| compound | system | functional | remark | result |
|---|---|---|---|---|
| acac adsorbed on Si-terminated MnP-type RhSi(011) (axes b < a < c) | acac: acetylacetonate | optB88-vdW//rev-vdW-DF2 | the same calculation in rev-vdW-DF2 missed its lab check | E_form (ref. CH₄(g), H₂O(g), H₂(g)) 3.51 eV |
| conversion of adsorbed CH₂C(C)C(C)CH₂O and adsorbed oxygen into adsorbed CH₂C(C)C(C)CHO and adsorbed OH on Ru(0001) | - | harmonic transition-state theory on optB88-vdW//rev-vdW-DF2 | the same calculation in rev-vdW-DF2 missed its lab check on barriers | log10 k_fwd (s⁻¹ per site, unit coverages) at 200 °C -4.5; log10 k_fwd (s⁻¹ per site, unit coverages) at 300 °C -1.3; log10 k_fwd (s⁻¹ per site, unit coverages) at 400 °C 0.9; log10 of the site-normalized backward rate constant in s⁻¹ at unit coverages, 300 °C 2.2 |
| 4H-SiC | substitutional Fe impurity at the C site, substitutional site 2a, coordination number 4 with Si ligands, mean bond length at the site 1.89 Å | r²SCAN | - | unpaired electron count at charge +3 3; unpaired electron count at charge +2 2; unpaired electron count at charge +1 1; unpaired electron count at charge 0 0.0; unpaired electron count at charge -2 0.0; local magnetic moment on the Fe atom in charge state +3, within its PAW sphere 2.41 Bohr magnetons |
| amorphous multicomponent oxide with In, Ga and Zn cations in a mole ratio of 3:1:1 | O atom (bonded to 4 In; 3.76 Å from the defect) at an O vacancy (charge 0; the missing O was bonded to 3 In; nearest metals In at 1.7 Å, In at 2.0 Å, In at 2.6 Å, Zn at 3.3 Å and In at 3.6 Å) | LAK on r2SCAN geometries | such values missed their lab check; a learned potential made the glass | ¹⁷O quadrupole coupling C_Q (eQV_zz/h) -2.34 MHz |
| a free-standing (110) film of 6 cation layers cut from tetragonal (P42/nmc) ZrO2 | indexed on a 3.6 × 3.6 × 5.2 Å cell, with 1 × (O replaced by 2 Cl) on each face per 26 Å² cell | one-shot HSE06 on r2SCAN+rVV10 orbitals and geometries | not checked against measurements; it may have no barrier to the lower form; only metastable; the k-mesh can miss a band edge | depth of the valence band maximum below the higher of the two surface vacuum levels 8.39 eV; IP (surface with the lower vacuum level) 8.36 eV; electron affinity (EA) at the higher-vacuum-level face 3.98 eV; χ (surface with lower E_vac) 3.95 eV; theoretical band-gap energy (counting any surface states) 4.41 eV |
| the reaction Mo(CO)6(g) + 2 SiH2I2(g) → MoSi2(s) + 6 CO(g) + 4 HI(g) | - | r2SCAN+rVV10//rev-vdW-DF2 | this method missed its lab check, putting depositions too far uphill | electronic energy change of the reaction, ΔE 6.23 eV; reaction Gibbs energy at 200 °C with all gaseous species at partial pressures of 1 bar 1.28 eV; reaction Gibbs energy at 300 °C with all gaseous species at partial pressures of 1 bar 0.36 eV; reaction Gibbs energy at 400 °C with all gaseous species at partial pressures of 1 bar -0.56 eV |
| a-In-Ga-O (cation ratio In:Ga = 1:1) | O atom (bonded to 2 In and 1 Ga at 1.81 to 2.14 Å), quenched structure 2, no defects | r²SCAN | such values missed their lab check; a learned potential made the glass | ¹⁷O quadrupole coupling C_Q (eQV_zz/h) 5.23 MHz; quadrupolar asymmetry 0.40 |
| amorphous Al₂O₃ with 7.2×10¹⁴ OH/cm² | C6H6 adsorbed, 1.11 nm² supercell, gas pressure 10 Pa | transition-state theory on HSE06-D3(BJ)//r2SCAN+rVV10 | not checked against measurements; includes a surface proton's move; one patch of a glass that a learned potential made; the slab has a lower form | common logarithm of the fraction of sites occupied by the intact molecule at equilibrium at 250 °C, disregarding reactions -4.1 |